Calculated properties

According to PBE+U, KNiInF6 (Imma) has a unit-cell parameter a of 7.440 Å, a b lattice parameter of 7.816 Å and a c of 10.74 Å.